Simulation summary

Q: What does LAK give for LiTe2V (P63/mmc) (remark: doubtful: the gap is so narrow that the bands may be inverted)?
A: The mean electron mass is 0.90 electron masses.

Task: estimate the LDA result for Li2BeGeSe4 (I-4).
Answer: mean electron mass 0.68 electron masses

Q: What does r2SCAN give for AlInS4Zn (I-4)?
A: The mean electron mass is 0.26 electron masses.

Q: What does PBEsol give for Sc2YGaN4 (C2/m)?
A: The mean electron mass is 0.31 electron masses.